Simulation summary

According to rev-vdW-DF2, the Si-terminated NiSi2(111) surface with one Si atom at 3.0 Å depth replaced by Ga has a height of Ga above the clean surface's top atoms of -3.02 Å, a displacement of Ga from the lattice site of 0.02 Å, a distance from Ga to the nearest Ni of 2.41 Å, a distance from Ga to the nearest Si of 2.72 Å, a Bader charge of Ga of 0.46 e and a largest displacement of a host atom of 0.11 Å.

At the rev-vdW-DF2 level, substitutional Ga at the Ru site 0.2 Å below the Ru/Si-terminated (110) surface of CsCl-type RuSi shows a height of Ga above the clean surface's top atoms of 0.48 Å, a displacement of Ga from the lattice site of 0.65 Å, a distance from Ga to the nearest Ru of 2.65 Å, a distance from Ga to the nearest Si of 2.72 Å, a Bader charge of Ga of 0.36 e and a largest displacement of a host atom of 0.35 Å.